Calculated properties

[rev-vdW-DF2] transition state for Cl diffusion into Rh(110), 1.6 Cl nm⁻², linking the most stable surface site with the most stable site at a depth of 2.15–4.3 Å: height of Cl above the clean surface's top atoms = -3.51 Å, distance from Cl to the nearest Rh = 2.10 Å, Bader charge of Cl = -0.34 e